Simulation summary

| crystal | system | method | remark | quadrupole coupling C_Q of ¹⁷O [MHz] |
|---|---|---|---|---|
| amorphous In-Ga-Zn oxide (In:Ga:Zn = 1:4:1) | O atom (bonded to 2 In and 2 Ga; 3.65 Å from the defect) at interstitial H (charge +1; as a hydroxyl; nearest metals Ga at 2.4 Å, Ga at 2.4 Å, Ga at 2.7 Å, In at 3.1 Å and Ga at 3.1 Å) | LAK on r2SCAN geometries | such values missed their lab check; a learned potential made the glass | -2.36 |